CuAgC₄N₆ (Amm2), (001) plane strained biaxially by +2%, remaining dimensions unchanged by r2SCAN0 => calculated energy band gap 4.6 eV